crystal	symmetry	method	calculated energy gap [eV]
NaSrHfTaO6	P21	HSE	5.05